Computed values

RuMn<sub>4</sub>Nb in F-43m
functional: r²SCAN
states at the Fermi level per eV per atom of its element (Nb 4d): 0.73
states at the Fermi level per eV per atom of its element (Mn 3d): 0.92
states at the Fermi level per eV per atom of its element (Ru 4d): 0.80

Sr2PtAu3Sn4 in P-4m2
functional: r²SCAN
states at the Fermi level per eV per atom of its element (Sr 4d): 0.42
states at the Fermi level per eV per atom of its element (Pt 5d): 0.38
states at the Fermi level per eV per atom of its element (Au 5d): 0.11
states at the Fermi level per eV per atom of its element (Sn 5s): 0.084
states at the Fermi level per eV per atom of its element (Sn 5p): 0.50

RuNiLa<sub>2</sub>B<sub>2</sub>N<sub>2</sub> in P-4m2
functional: r²SCAN
states at the Fermi level per eV per atom of its element (La 5d): 0.28
states at the Fermi level per eV per atom of its element (La 4f): 0.042
states at the Fermi level per eV per atom of its element (Ni 3d): 0.19
states at the Fermi level per eV per atom of its element (Ru 4d): 0.34
states at the Fermi level per eV per atom of its element (B 2p): 0.24
states at the Fermi level per eV per atom of its element (N 2p): 0.077

Ru<sub>19</sub>Er<sub>5</sub>P<sub>12</sub> in P-62m
functional: r²SCAN
states at the Fermi level per eV per atom of its element (Er 5d): 0.34
states at the Fermi level per eV per atom of its element (Ru 4d): 0.56
states at the Fermi level per eV per atom of its element (P 3p): 0.12

Ba<sub>4</sub>SbS<sub>2</sub> in Cmcm
functional: r²SCAN+rVV10
states at the Fermi level per eV per atom of its element (Ba 5d): 0.12
states at the Fermi level per eV per atom of its element (Sb 5s): 0.003
states at the Fermi level per eV per atom of its element (Sb 5p): 0.025
states at the Fermi level per eV per atom of its element (S 3p): 0.011

Al<sub>7</sub>Cu<sub>16</sub>Zr<sub>6</sub> in Fm-3m
functional: r²SCAN
states at the Fermi level per eV per atom of its element (Zr 4d): 0.98
states at the Fermi level per eV per atom of its element (Cu 3d): 0.11
states at the Fermi level per eV per atom of its element (Al 3p): 0.29

Pd<sub>4</sub>Li<sub>3</sub>Sb in I4/mmm
functional: r²SCAN
states at the Fermi level per eV per atom of its element (Pd 4d): 0.22
states at the Fermi level per eV per atom of its element (Sb 5s): 0.077
states at the Fermi level per eV per atom of its element (Sb 5p): 0.54

Sn<sub>2</sub>InMg<sub>7</sub> in I4/mmm
functional: r²SCAN
states at the Fermi level per eV per atom of its element (In 5s): 0.025
states at the Fermi level per eV per atom of its element (In 5p): 0.11
states at the Fermi level per eV per atom of its element (Sn 5s): 0.012
states at the Fermi level per eV per atom of its element (Sn 5p): 0.069

Ru<sub>3</sub>Mn in Pmmn
functional: r²SCAN
states at the Fermi level per eV per atom of its element (Mn 3d): 0.53
states at the Fermi level per eV per atom of its element (Ru 4d): 0.77

Ta<sub>2</sub>Co<sub>3</sub>Se<sub>8</sub> in Pbam
functional: r²SCAN
states at the Fermi level per eV per atom of its element (Co 3d): 0.42
states at the Fermi level per eV per atom of its element (Ta 5d): 0.30
states at the Fermi level per eV per atom of its element (Se 4p): 0.084

Mn<sub>6</sub>CaAs<sub>4</sub> in P-6m2
functional: r²SCAN
states at the Fermi level per eV per atom of its element (Ca 3d): 0.044
states at the Fermi level per eV per atom of its element (Mn 3d): 0.11
states at the Fermi level per eV per atom of its element (As 4s): 0.001
states at the Fermi level per eV per atom of its element (As 4p): 0.025

IrRhScY in F-43m
functional: r²SCAN
states at the Fermi level per eV per atom of its element (Y 4d): 0.17
states at the Fermi level per eV per atom of its element (Sc 3d): 0.17
states at the Fermi level per eV per atom of its element (Rh 4d): 0.47
states at the Fermi level per eV per atom of its element (Ir 5d): 0.22